Computed values

BEEF-vdW run on SnSi4C (P3m1) finished: E_form = 0.3 eV atom⁻¹